Simulation summary

hybrid DFT (HSE06) predicts that the V_Mg–Ga_Mg center in rock-salt MgO (charge +1, spin 1, about C2v symmetry, nucleus: Mg with 6 O at 2.01 to 2.23 Å, 2.23 Å from the atom with the most spin, mean of 2 alike) has a ²⁵Mg quadrupolar coupling constant C_Q of 6.34 MHz, a quadrupole asymmetry parameter of 0.07, a Voronoi atomic spin population ρ of 0.008 electrons, an atomic s spin population ρ_s (PAW sphere) of -0.002 electrons, a p contribution to the site's PAW-sphere spin magnetisation of 0.001 electrons and a d-orbital spin population in the atom's PAW sphere of 0.003 electrons.